{"compound": "lutetium silver carbide Lu₂AgC", "space_group": "R3̄m", "method": "AM05", "cell volume per atom [Å³ per atom]": 18.8}